Computed values

baddeleyite-type hafnium(IV) oxide, S–W complex (S$_\text{O}$–W$_\text{Hf}$), charge +1, spin 1/2, on the O site with 4 Hf at a mean 2.20 Å, about C1 symmetry, nucleus: Hf with 7 O at 2.05 to 2.24 Å, 3.42 Å from the atom with the most spin by hybrid DFT (HSE06) (remark: hardly checked against measurements for such a metal; the isotropic part lacks core polarization) -> A$_{iso}$(¹⁷⁷Hf) 23.7 MHz, axial part (A∥ − A$_{iso}$)/2 of the ¹⁷⁷Hf hyperfine tensor 0.93 MHz